Simulation summary

Mn2FeGa (space group P4/mmm)
functional: GGA-PBEsol
elastic constant C13: 174.8 GPa
elastic constant C33: 206.1 GPa
elastic constant C44: 174.0 GPa
largest spin moment on one atom: 1.908 μB
Poisson's ratio (Hill average): 0.313
longitudinal speed of sound in a polycrystal: 5.917 km/s